DFT results

According to r²SCAN, a substitutional Pb impurity at the Y site (Pb_{Y}) in Y3Al5O12 garnet has a net atomic charge of Pb from Bader analysis, defect charge state +1 of 2.14 e and a net atomic charge of Pb from Bader analysis, defect charge state -1 of 1.37 e.